Computed values

1. rutile tin dioxide, +3% biaxial strain in the (001) plane: GGA-PBEsol energy relative to the unstrained cell 17.63 meV/atom, mean in-plane stress, positive in tension 7.655 GPa
2. MgZnO2 (P4/mmm), +4.5% shear strain between [001] and [100]: rigid-ion Morse (force field) energy relative to the unstrained cell 6.690 meV/atom, shear stress 5.131 GPa
3. half-Heusler lithium zinc arsenide (F-43m, cubic), -1% biaxial strain in the (001) plane: TPSS energy relative to the unstrained cell 2.594 meV/atom, mean in-plane stress, positive in tension -1.218 GPa
4. β-brass (CuZn) (Pm-3m, cubic), +2% biaxial strain in the (111) plane: SevenNet-0 (machine-learned potential) energy relative to the unstrained cell 5.019 meV/atom, mean in-plane stress, positive in tension 3.081 GPa
5. B2 MgAg, +2.4% biaxial strain in the (110) plane, other dimensions held: GGA-PBEsol (remark: doubtful) energy relative to the unstrained cell 10.32 meV/atom
6. O3-NaCoO2 (R-3m), +1% biaxial strain in the (0001) plane: PET-OMAD-S (machine-learned potential) energy relative to the unstrained cell 2.069 meV/atom, mean in-plane stress, positive in tension 3.710 GPa
7. Al1 N3 Sc2 (P-3m1, trigonal), +3% biaxial strain in the (10-10) plane, other dimensions held: PET-OMat-S (machine-learned potential) energy relative to the unstrained cell 28.14 meV/atom, mean in-plane stress, positive in tension 13.35 GPa
8. C2 Si1 Zr1 (P3m1, trigonal), -4.5% biaxial strain in the (0001) plane: MACE-MPA-0 (machine-learned potential) energy relative to the unstrained cell 33.64 meV/atom, mean in-plane stress, positive in tension -9.125 GPa
9. InBN2 (P-4m2), -1% biaxial strain in the (001) plane: PBE+D3 energy relative to the unstrained cell 2.499 meV/atom, mean in-plane stress, positive in tension -3.768 GPa
10. C1 N1 Na1 O1 (R3m, rhombohedral), +2% biaxial strain in the (11-20) plane, other dimensions held: AM05 energy relative to the unstrained cell 1.761 meV/atom, mean in-plane stress, positive in tension 1.262 GPa
11. 2H-tin disulfide, +0.5% biaxial strain in the (0001) plane: PET-MAD-S 1.6+D3(BJ) (machine-learned potential) energy relative to the unstrained cell 0.590 meV/atom, mean in-plane stress, positive in tension 0.820 GPa
12. 2H-silicon carbide, -1.6% biaxial strain in the (11-20) plane: GFN1-xTB (tight binding) energy relative to the unstrained cell 8.521 meV/atom, mean in-plane stress, positive in tension -7.649 GPa
13. stishovite (silica), +1% uniaxial strain along [110]: PET-MAD-S 1.6 (machine-learned potential) energy relative to the unstrained cell 1.339 meV/atom, uniaxial stress, positive in tension 5.365 GPa
14. inverse perovskite potassium auride oxide, -1.5% biaxial strain in the (001) plane: r2SCAN meta-GGA energy relative to the unstrained cell 2.619 meV/atom, mean in-plane stress, positive in tension -0.892 GPa
15. beta-BaCu₂S₂, +3% biaxial strain in the (001) plane: PET-MAD-S 1.6 (machine-learned potential) energy relative to the unstrained cell 11.80 meV/atom, mean in-plane stress, positive in tension 3.079 GPa
16. sodium chloride (NaCl), +0.75% biaxial strain in the (001) plane: GGA-PBEsol energy relative to the unstrained cell 0.118 meV/atom, mean in-plane stress, positive in tension 0.457 GPa
17. Ga (Cmce), +0.5% uniaxial strain along [100]: GGA-PBEsol (remark: doubtful: the k-mesh, or the interpolation on it, may be too coarse) energy relative to the unstrained cell 0.027 meV/atom, uniaxial stress, positive in tension 0.263 GPa
18. CaC2-I (I4/mmm), +3% uniaxial strain along [110]: PBEsol+D3 energy relative to the unstrained cell 4.110 meV/atom, uniaxial stress, positive in tension 2.722 GPa
19. OsAl2 (I4/mmm), +0.5% biaxial strain in the (110) plane: SevenNet-l3i5 (machine-learned potential) energy relative to the unstrained cell 0.641 meV/atom, mean in-plane stress, positive in tension 1.442 GPa
20. antifluorite Rb2Se (Fm-3m), +2.4% biaxial strain in the (001) plane, other dimensions held: GGA-PBEsol energy relative to the unstrained cell 5.150 meV/atom, mean in-plane stress, positive in tension 0.797 GPa
21. rock-salt barium sulfide (Fm-3m, cubic), +2.4% biaxial strain in the (001) plane: PET-OMat-S+D3(BJ) (machine-learned potential) energy relative to the unstrained cell 11.85 meV/atom, mean in-plane stress, positive in tension 2.275 GPa
22. Al1 B2 N3 (I-4m2, tetragonal), -1.6% biaxial strain in the (001) plane: MACE-MPA-0+D3(BJ) (machine-learned potential) energy relative to the unstrained cell 6.007 meV/atom, mean in-plane stress, positive in tension -8.512 GPa
23. cubic boron phosphide, +2.4% uniaxial strain along [111]: GFN1-xTB (tight binding) energy relative to the unstrained cell 7.462 meV/atom, uniaxial stress, positive in tension 8.204 GPa
24. zinc-blende cadmium sulfide, +2.25% biaxial strain in the (110) plane, other dimensions held: MACE-MPA-0 (machine-learned potential) energy relative to the unstrained cell 9.179 meV/atom, mean in-plane stress, positive in tension 2.368 GPa
25. L12 TiPd₃ (Pm-3m, cubic), +0.8% uniaxial strain along [001]: SevenNet-0 (machine-learned potential) energy relative to the unstrained cell 0.300 meV/atom, uniaxial stress, positive in tension 0.795 GPa
26. gallium antimonide (GaSb), +1% biaxial strain in the (001) plane: PBE+SOC energy relative to the unstrained cell 1.246 meV/atom, mean in-plane stress, positive in tension 0.726 GPa
27. Al1 B2 N2 P1 (P3m1, trigonal), -3% biaxial strain in the (0001) plane, other dimensions held: BLYP energy relative to the unstrained cell 26.90 meV/atom, mean in-plane stress, positive in tension -15.16 GPa
28. zinc selenide (ZnSe), +2.25% biaxial strain in the (001) plane, other dimensions held: Stillinger-Weber (force field) energy relative to the unstrained cell 10.27 meV/atom, mean in-plane stress, positive in tension 3.180 GPa
29. cubic diamond (carbon), -2% biaxial strain in the (001) plane: PET-OMAD-S+D3(BJ) (machine-learned potential) energy relative to the unstrained cell 15.89 meV/atom, mean in-plane stress, positive in tension -23.87 GPa
30. rock-salt BaSe (Fm-3m), -1% biaxial strain in the (001) plane: r²SCAN+D4 energy relative to the unstrained cell 2.531 meV/atom, mean in-plane stress, positive in tension -1.084 GPa
31. tetragonal strontium carbide (I4/mmm, tetragonal), -1% uniaxial strain along [110]: GGA-PBEsol energy relative to the unstrained cell 0.686 meV/atom, uniaxial stress, positive in tension -1.037 GPa
32. Mg1 Se2 Zn1 (R-3m, rhombohedral), -3.6% uniaxial strain along [0001]: MACE-MPA-0 (machine-learned potential) energy relative to the unstrained cell 8.076 meV/atom, uniaxial stress, positive in tension -3.522 GPa